Computed values

With r2SCAN-L, we obtain for Ta4WC5 in C2/m a DOS near E_F (about ±0.2 eV) of 0.331 states/eV per atom.
Calculations on a neutral Te-on-Pt antisite (Te(Pt)) (site 3 of 3) in TaPt3Se6Te2 in P3m1 (36-atom cell, from the pure elements) with r2SCAN+rVV10 (remark: doubtful: it includes the strain energy of another functional's geometry) yield a ΔE_f of 1.8 eV.